* gas-phase reaction BiH2Cl → BiH2 + Cl: PBE0-D3(BJ) interatomic distance from bismuth to the chlorine atom of the leaving ligand in the reactant 2.449 Å, total Wiberg-Mayer bond order to the leaving ligand 0.83, relaxed stretching force constant of the bond being broken 193 N/m, q_Bader(leaving ligand) in the reactant -0.55 e, electronic dissociation energy to unrelaxed fragments 315 kJ mol⁻¹